When La2AuZnAg2 (Cm, #8) is calculated with r2SCAN+SOC (remark: doubtful: it includes the strain energy of another functional's geometry), the energy of mixing from La2AuAg3 and La2AuZn3 in the Pmm2 structure is -9.273 meV/atom.